{"formula": "CuPtAl₂", "sg": "Cmmm", "xc": "MACE-MPA-0 (machine-learned potential)", "formation energy [eV per atom]": -0.61}